With r²SCAN+rVV10, we obtain for Zr-site Ta (Ta$_\text{Zr}$) in ZrHg (P4/mmm, No. 123) (1 in 16) a DOS within ~0.4 eV of E$_{F}$ of 0.861 states/eV per atom.
With HSE06, we obtain for CsZnInP$_{2}$(0 1 0) (C2/m, No. 12) (4.2 Å film) a conduction band minimum below the vacuum level of 2.20 eV.
Calculations on Co-site Al (Al$_\text{Co}$) in full-Heusler Co$_{2}$MnGa (1 in 16) with PBEsol+DMFT yield a long-time d-shell moment in the paramagnet (maximum over sites) of 3.265 Bohr magnetons and a maximum instantaneous local moment of a d shell of 3.482 Bohr magnetons.
Calculations on Ge substituting for As in LaAsO4 (I41/a) (1 in 4) with HSE06 yield an energy of substitution of 2.00 eV.
With HSE06, we obtain for Mg$_{3}$Sc$_{4}$Se$_{8}$ (C2/m, No. 12) a DOS within ~0.4 eV of E$_{F}$ of 0.249 states/eV per atom.
With r²SCAN-L, we obtain for ordered CuS$_{0.5}$Te$_{0.5}$ (I-42d, No. 122) a DOS within ~0.2 eV of E$_{F}$ of 0.727 states/eV per atom.
Calculations on Co-site Au (Au$_\text{Co}$) in cubic Laves phase TiCo$_{2}$ (1 in 16) with PET-OMat-S (machine-learned potential) yield an energy of substitution of 0.68 eV.
Calculations on LiDySe$_{2}$(11-20) (R-3m, No. 166) (4.0 Å film) with PBEsol+D3(BJ)+U yield a calculated band-gap energy of 2.38 eV.
With GGA-PBEsol, we obtain for a neutral Ba vacancy in BaHfP2 (R-3m) (28-atom cell) a DOS within ~0.4 eV of E$_{F}$ of 0.337 states/eV per atom.
With HSE06, we obtain for AgAuAl$_{2}$O$_{4}$(11-20) (P-6m2, No. 187) (7.2 Å film) a surface energy σ of 1.20 J/m2.
Calculations on Ir$_{4}$SeO$_{7}$ (R-3, No. 148) (close pair) with r²SCAN+D3(BJ) yield a DOS within ~0.4 eV of E$_{F}$ of 0.576 states/eV per atom.
Calculations on NiMoAlB$_{2}$ (C2/m, No. 12) with r²SCAN yield a crystallographic density D$_{x}$ of 6.418 g/cm^3, a mean nearest-neighbour (NN) spacing of 2.023 Å, a lattice parameter along the a axis of 6.547 Å, a b of 5.769 Å, a c lattice constant of 6.020 Å and a conventional-cell β of 112.3 deg.
Calculations on the (10-10) surface of Po (R-3m) (12.4 Å film) with r²SCAN yield a work function φ of 4.37 eV.
Calculations on N-site C (C$_\text{N}$) (site 2 of 2) in In$_{6}$N$_{2}$P$_{3}$As (P3m1, No. 156) (1 in 8) with HSE06 yield a calculated energy of the lowest unoccupied state relative to the highest occupied state of 0.000 eV.
With r²SCAN, we obtain for Ti-site Zr (Zr$_\text{Ti}$) in TiRhCu$_{2}$ (I4/mmm, No. 139) (1 in 9) an energy of substitution of -0.02 eV.
With r²SCAN, we obtain for Si$_{3}$C(0 0 1) (Cmcm, No. 63) (10.0 Å film) a work function φ of 4.75 eV.
Calculations on WPt$_{2}$Ni$_{2}$(0 0 1) (C2/m, No. 12) (8.6 Å film) with HSEsol (remark: doubtful: it includes the strain energy of another functional's geometry) yield a surface energy σ of 2.90 J/m2.
With HSE06, we obtain for CaZnSbH(11-20) (R3m, No. 160) (4.3 Å film) a surface energy σ of 0.45 J/m2.
With r²SCAN, we obtain for the (100) surface of TaNb2O6 (P42/mnm) (9.8 Å film) a mean nearest-neighbour (NN) spacing of 1.939 Å, a slab thickness d between the centres of the outermost atoms of 9.622 Å and a smallest interatomic separation of 1.842 Å.
Calculations on perovskite ErCrO$_{3}$(1 0 0) (5.5 Å film) with SCAN+rVV10 yield a maximum local spin moment of 3.059 Bohr magnetons.
With optB88-vdW, we obtain for a neutral missing W atom (v$_\text{W}$) (site 1 of 2) in TaW$_{2}$SnS$_{8}$ (P3m1, No. 156) (36-atom cell) a DOS within ~0.4 eV of E$_{F}$ of 0.259 states/eV per atom.
With MACE-MPA-0 (machine-learned potential), we obtain for Np$_{2}$NSb(11-20) (R-3m, No. 166) (5.0 Å film) a surface energy σ of 1.02 J/m2.
With LDA, we obtain for HfZr$_{2}$Zn$_{3}$ (P4/mmm, No. 123) a DOS within ~0.4 eV of E$_{F}$ of 0.512 states/eV per atom.
With r²SCAN, we obtain for a neutral P antisite on the Ga site (P$_\text{Ga}$) in rock-salt GaP (Fm-3m, No. 225) (32-atom cell) an average outward displacement of the defect's nearest neighbors of -0.123 Å and a max. displacement of host atoms of 0.123 Å.